First-principles data

| Crystal | Space group | Method | Energy of formation [eV per atom] | experiment |
|---|---|---|---|---|
| tetragonal YCo2B2 | I4/mmm, #139 | r2SCAN+rVV10 | -0.53 | - |
| orthorhombic Ba2Ru2HgAs2 | Amm2, #38 | r2SCAN+rVV10 | -0.74 | - |
| orthorhombic ScSiTe | Cmcm, #63 | PBE | -0.71 | - |
| SrCoN | Cmcm | r2SCAN+rVV10 | -0.60 | - |
| La3Te2I2 | R-3m | vdW-DF3-opt2 | -1.53 | - |
| BaCe2Rh6 | P-3m1 | PBE | -0.54 | - |
| ThSi2 | P6/mmm | PBE | -0.62 | formation enthalpy = -174.1 kJ/mol (hexagonal, 298 K) |
| orthorhombic BaLa2Al2Si2 | Imm2, #44 | r2SCAN | -0.59 | - |